Calculated properties

* In₀.₂₅Ga₀.₇₅As₀.₄₃₇₅P₀.₅₆₂₅/InAlP (In content 18.75%) interface (substrate: GaAs(001)): HSE06+SOC conduction band offset ΔEc (positive if lower in In₀.₂₅Ga₀.₇₅As₀.₄₃₇₅P₀.₅₆₂₅) -0.182 eV, valence band offset ΔEv (positive if lower in In₀.₁₈₇₅Al₀.₈₁₂₅P) 0.622 eV, calculated band gap of In₀.₂₅Ga₀.₇₅As₀.₄₃₇₅P₀.₅₆₂₅ 1.60 eV, calculated band gap of In₀.₁₈₇₅Al₀.₈₁₂₅P 2.04 eV
* P-6m2 WN(0001) on I4/mcm W5Si3(110): r2SCAN+rVV10 work of separation W_sep 6.26 J m⁻², closest atomic contact across the interface 2.53 Å, Φ(WN) − Φ(W₅Si₃) 0.671 eV
* Fm-3m NaI(100) on Fm-3m PbTe(100): r2SCAN+rVV10 work of separation W_sep 0.451 J m⁻², closest atomic contact across the interface 3.24 Å, interface dipole (ID) -0.443 eV
* Ir contact on Si (100): r2SCAN with HSE06 band edges n-type SBH 0.618 eV, p-type SBH 0.501 eV [lab value: Ir on Si: Schottky barrier for electrons = 0.914 eV (single crystal, (100) face, n-type Si, polycrystalline randomly oriented Ir, current-voltage), Schottky barrier for holes = 0.25 eV ((001) face, laterally homogeneous, image-force corrected, I/V)]
* SrSnO₃ (010) covered by FeAl₃Si₂ (001): r2SCAN+rVV10 closest atomic contact across the interface 1.84 Å, interface dipole (ID) 1.88 eV
* alumotantite (AlTaO₄), partner: Ni(111): r²SCAN r2SCAN work of adhesion to Ni(111) 1.09 J m⁻², wetting ratio Wad/2γ with Ni(111) (r²SCAN) 0.25, r²SCAN-calculated excess energy per unit area of the interface with Ni(111) 2.44 J m⁻²
* Fm-3m BaF2(111) on P4/nmm TmOI(001): r2SCAN+rVV10 with HSE06 band edges (remark: 4f levels left out) valence band offset ΔEv (positive if lower in TmOI) -2.30 eV, conduction band offset ΔEc (positive if lower in TmOI) 2.52 eV
* NbSi₂ (0001) covered by Os (0001): r2SCAN+rVV10 work of separation W_sep 5.64 J m⁻², closest atomic contact across the interface 2.42 Å, Φ(Os) − Φ(NbSi₂) 1.35 eV